Calculated properties

| compound | symmetry | case | theory | remark | result |
|---|---|---|---|---|---|
| silicon carbide | F-43m | cleavage along the (100) plane, split across an interplanar gap of 1.09 Å, exposing silicon on one face and carbon on the opposite face | PBEsol on rescaled r²SCAN geometries | not checked against measurements; may depend on the slab's thickness | relaxed cleavage energy (sum over both faces, 1×1 cell) 9.44 J/m²; rigid W_sep (both faces together, unrelaxed) 10.60 J/m² |
| Ti2N | P42/mnm | cleavage on the (001) plane, anti-rutile-type structure, cut between atomic planes 1.51 Å apart, with Ti and N outermost on both sides | r²SCAN | not checked against measurements; r2SCAN probably overstates the clean faces' magnetism | relaxed cleavage energy (sum over both faces, 1×1 cell) 5.76 J/m²; rigid W_sep (both faces together, unrelaxed) 6.28 J/m²; theoretical cohesive strength for rigid-block separation 46.7 GPa; critical opening δc at peak cohesive stress 0.6 angstrom; rigid W_sep per broken bond 2.39 eV |
| zinc selenide | F-43m | cleavage along the (111) plane, split across an interplanar gap of 2.45 Å, exposing zinc on one face and selenium on the opposite face | PBEsol on rescaled r²SCAN geometries | not checked against measurements; may be of another magnetic state; may depend on the slab's thickness | relaxed cleavage energy (sum over both faces, 1×1 cell) 2.36 J/m²; rigid W_sep (both faces together, unrelaxed) 2.47 J/m² |
| boron nitride | F-43m | cleavage along the (100) plane, split across an interplanar gap of 0.90 Å, exposing boron on one face and nitrogen on the opposite face | PBEsol on rescaled r²SCAN geometries | not checked against measurements; may depend on the slab's thickness | relaxed cleavage energy (sum over both faces, 1×1 cell) 18.09 J/m²; rigid W_sep (both faces together, unrelaxed) 18.58 J/m² |
| trinickel silicide | Pm-3m | cleavage along the (100) plane, L1₂ structure, cleaved between planes 1.73 Å apart, mixed Ni–Si termination on one face and pure Ni on the other | r²SCAN+rVV10 on r²SCAN geometries | not checked against measurements; r2SCAN probably overstates the clean faces' magnetism | relaxed cleavage energy (sum over both faces, 1×1 cell) 6.01 J/m²; rigid W_sep (both faces together, unrelaxed) 6.21 J/m²; critical stress σc for rigid cleavage, estimated at the r²SCAN peak-stress opening 40.7 GPa |
| indium phosphide | F-43m | cleavage along the (100) plane, split across an interplanar gap of 1.48 Å, exposing phosphorus on one face and indium on the opposite face | HSE06 on r²SCAN geometries | not checked against measurements; the clean faces are a reconstruction, which may need heat to form; may depend on the slab's thickness | relaxed cleavage energy (sum over both faces, 1×1 cell) 3.10 J/m² |
| tantalum phosphide | I4_1md | cleavage along the (001) plane, NbAs prototype, cleavage through the 1.90 Å interlayer gap, complementary Ta and P terminations | r²SCAN+rVV10 on r²SCAN geometries | not checked against measurements; r2SCAN probably overstates the clean faces' magnetism; the clean faces are a reconstruction, which may need heat to form | relaxed cleavage energy (sum over both faces, 1×1 cell) 4.10 J/m² |
| lithium fluoride | Fm-3m | cleavage along the (210) plane, separation between atomic layers spaced 0.89 Å, both fracture faces Li–F-terminated, reconstructed with in-plane cell 3.99 × 8.92 Å | PBEsol on rescaled r²SCAN geometries | not checked against measurements | relaxed work of separation W_sep for the lowest-energy structure found with r2SCAN (both surfaces combined) 1.044 J/m² |
| iridium | Fm-3m | cleavage along a (111) plane doped with Si at Ir sites, 1 Si per 4 primitive in-plane unit cells (planar density 3.91 × 10¹⁴ cm⁻²), electrically neutral cell, fracture plane between layers initially 2.22 Å apart | RPBE on rescaled r²SCAN geometries | not checked against measurements | relaxed cleavage energy (sum over both faces) 3.79 J/m² |
| zirconium nitride | Fm-3m | cleavage along the (110) plane, for a stepped cleave in a cell measuring 4.59 by 6.49 Å | PBEsol on rescaled r²SCAN geometries | not checked against measurements; may be of another magnetic state | relaxed work of separation W_sep for the lowest-energy structure found with r2SCAN (both surfaces combined) 4.77 J/m² |
| dinickel silicide | Pnma | cleavage along the (001) plane, Co2Si prototype, lattice parameters b < a < c, cut across a 0.63 Å interplanar gap, each side ending in Ni | r²SCAN | not checked against measurements | relaxed cleavage energy (sum over both faces, 1×1 cell) 4.45 J/m²; rigid W_sep (both faces together, unrelaxed) 4.72 J/m²; theoretical cohesive strength for rigid-block separation 31.1 GPa; critical opening δc at peak cohesive stress 0.5 angstrom; rigid W_sep per broken bond 0.38 eV |
| nickel germanide | Pnma | cleavage along the (001) plane, MnP prototype, lattice parameters b < a < c, cut across a 1.00 Å interplanar gap, each side ending in Ge | PBEsol on rescaled r²SCAN geometries | not checked against measurements | relaxed cleavage energy (sum over both faces, 1×1 cell) 3.34 J/m²; rigid W_sep (both faces together, unrelaxed) 3.53 J/m²; critical stress σc for rigid cleavage, estimated at the r²SCAN peak-stress opening 22.7 GPa |
| ruthenium | P6_3/mmc | cleavage along a (0001) plane doped with Pb at Ru sites, 1 Pb per 4 primitive in-plane unit cells (planar density 3.95 × 10¹⁴ cm⁻²), electrically neutral cell, fracture plane between layers initially 2.13 Å apart | RPBE on rescaled r²SCAN geometries | not checked against measurements; may be of another magnetic state | relaxed cleavage energy (sum over both faces) 2.74 J/m² |
| copper | Fm-3m | cleavage along a (111) plane doped with Sn at Cu sites, 1 Sn per 9 primitive in-plane unit cells (planar density 2.01 × 10¹⁴ cm⁻²), electrically neutral cell, fracture plane between layers initially 2.06 Å apart | PBEsol on rescaled r²SCAN geometries | not checked against measurements | relaxed cleavage energy (sum over both faces) 2.82 J/m² |
| cadmium selenide | P6_3mc | cleavage along the (10-10) plane, wurtzite-type, cleavage plane between layers spaced 2.50 Å apart, exposing cadmium and selenium on each face | PBEsol on rescaled r²SCAN geometries | not checked against measurements | relaxed cleavage energy (sum over both faces, 1×1 cell) 0.611 J/m²; rigid W_sep (both faces together, unrelaxed) 1.141 J/m²; critical stress σc for rigid cleavage, estimated at the r²SCAN peak-stress opening 8.40 GPa |